Computed values

We ran r2SCAN+rVV10 on Ca₂ScHfBi₄ (space group P2/m, monoclinic) and found that its C46 is 18.1 GPa.
We ran HSE06 hybrid DFT on TaNbFe2Sb2 (space group Pm) and found that its calculated energy band gap is 1.36 eV.
We ran r2SCAN meta-GGA on HfRuIr6 (space group P4/mmm) and found that its smallest iridium–iridium separation d_min is 2.65 Å, its nearest-neighbour Ru–Ir distance is 2.70 Å and its nearest-neighbour Hf–Ir distance is 2.76 Å.
We ran r2SCAN meta-GGA on Ba₃Ga₄Sn₄ (space group Immm, orthorhombic) and found that its interband ε2 averaged over 800–2500 nm is 22.